Simulation summary

Sn8Te3S12Cl8 [P1] (no spin) was studied in r²SCAN+rVV10, where its calculated density equals 3.74 g cm⁻³ and its cohesive energy Ec equals 3.32 eV per atom.
Gd2N [P-3m1, trigonal] was studied in DFT (r2SCAN), where its calculated density equals 8.09 g cm⁻³, its energy relative to competing phases equals 9 meV per atom and its Fermi-level density of states equals 0.35 per eV per atom.
TiReC2 [P63/mmc] was studied in DFT-PBEsol, where its calculated density equals 10.96 g cm⁻³, its energy relative to competing phases equals 175 meV per atom and its Fermi-level density of states equals 0.66 per eV per atom.
Within DFT (r2SCAN), Sc3BiN [Pm-3m, cubic] is found to have a calculated density of 6.58 g cm⁻³, an energy relative to competing phases of 159 meV per atom, a cohesive energy Ec of 4.94 eV per atom and a Fermi-level density of states of 0.76 per eV per atom.
Co2B [I4/mcm, tetragonal] was studied in DFT (r2SCAN), where its calculated density equals 8.29 g cm⁻³, its energy relative to competing phases equals 9 meV per atom, its cohesive energy Ec equals 5.40 eV per atom and its Fermi-level density of states equals 0.41 per eV per atom. When it is measured, the density is 8100 kg/m³.
BeAl2O4 [R-3, rhombohedral] was studied in DFT (r2SCAN), where its calculated density equals 2.94 g cm⁻³, its energy relative to competing phases equals 47 meV per atom and its cohesive energy Ec equals 6.38 eV per atom. In experiments on BeAl2O4 (chrysoberyl, Pnma), the density is 3.73 g/cm³ (from specific gravity).
Na2SrCoO4 [I-42m] was studied in r²SCAN+U, where its calculated density equals 3.88 g cm⁻³.
Within DFT (r2SCAN), Mg2AlO2(BO3) [P2/m] is found to have a calculated density of 3.34 g cm⁻³ and a cohesive energy Ec of 5.99 eV per atom.
Li2CuPO4 [Pmn21] was studied in r²SCAN+U, where its calculated density equals 3.55 g cm⁻³ and its energy relative to competing phases equals 16 meV per atom.
Within DFT (r2SCAN), MgSc5O8 [F-43m, cubic] is found to have a calculated density of 3.68 g cm⁻³, an energy relative to competing phases of 92 meV per atom, a cohesive energy Ec of 6.75 eV per atom and a Fermi-level density of states of 0.20 per eV per atom.
CsCl-type TaW was studied in DFT (r2SCAN), where its calculated density equals 18.03 g cm⁻³, its energy relative to competing phases equals 9 meV per atom, its cohesive energy Ec equals 8.06 eV per atom and its Fermi-level density of states equals 0.78 per eV per atom.
Within DFT (r2SCAN), BeSiP2 [Pna21, orthorhombic] is found to have a calculated density of 2.46 g cm⁻³, an energy relative to competing phases of -150 meV per atom and a cohesive energy Ec of 4.26 eV per atom.
Within DFT (r2SCAN), TiTa4MoAs6 [P-6m2] is found to have a calculated density of 10.62 g cm⁻³, an energy relative to competing phases of 46 meV per atom, a cohesive energy Ec of 5.55 eV per atom and a Fermi-level density of states of 0.31 per eV per atom.
BaGe2Te5 [P1, triclinic] was studied in r²SCAN+rVV10, where its calculated density equals 5.53 g cm⁻³, its energy relative to competing phases equals 44 meV per atom and its cohesive energy Ec equals 3.39 eV per atom.
MgHf2CoNi2Sb3 [Pnma, orthorhombic] was studied in DFT (r2SCAN), where its calculated density equals 9.53 g cm⁻³, its energy relative to competing phases equals 254 meV per atom, its cohesive energy Ec equals 4.42 eV per atom and its Fermi-level density of states equals 0.18 per eV per atom.
Ra3Bi4O12 [P4/mmm, tetragonal] was studied in DFT (r2SCAN), where its calculated density equals 8.82 g cm⁻³, its energy relative to competing phases equals 25 meV per atom, its cohesive energy Ec equals 4.20 eV per atom and its Fermi-level density of states equals 0.08 per eV per atom.
Sn3Te2Se [Pnma, orthorhombic] was studied in DFT (r2SCAN), where its calculated density equals 5.97 g cm⁻³, its energy relative to competing phases equals 17 meV per atom and its cohesive energy Ec equals 3.12 eV per atom.
MgBeSe2 [P-4m2] was studied in r²SCAN+rVV10, where its calculated density equals 3.73 g cm⁻³, its energy relative to competing phases equals 89 meV per atom and its cohesive energy Ec equals 3.90 eV per atom.
HgZn3BeSe5 [P1] was studied in r²SCAN+rVV10, where its calculated density equals 5.92 g cm⁻³, its energy relative to competing phases equals 17 meV per atom and its cohesive energy Ec equals 3.02 eV per atom.
K2(NO3)(N3) [P-421m, tetragonal] was studied in r²SCAN+rVV10, where its calculated density equals 2.26 g cm⁻³, its energy relative to competing phases equals 80 meV per atom and its cohesive energy Ec equals 4.00 eV per atom.
Within DFT (r2SCAN), MgAu2O4 [C2/c] is found to have a calculated density of 9.59 g cm⁻³, an energy relative to competing phases of -19 meV per atom and a cohesive energy Ec of 3.82 eV per atom.
Within DFT (r2SCAN), Mg3TiNi8Ge4 [Pm-3m, cubic] is found to have a calculated density of 7.34 g cm⁻³, an energy relative to competing phases of 115 meV per atom, a cohesive energy Ec of 4.22 eV per atom and a Fermi-level density of states of 0.56 per eV per atom.
Within DFT (r2SCAN), CsAl2I6F [Pa-3, cubic] is found to have a calculated density of 3.39 g cm⁻³, an energy relative to competing phases of 39 meV per atom and a cohesive energy Ec of 3.03 eV per atom.
Within r²SCAN+rVV10, NaAg3Ti2Se6 [P31m, trigonal] is found to have a calculated density of 5.68 g cm⁻³, an energy relative to competing phases of 74 meV per atom and a cohesive energy Ec of 3.86 eV per atom.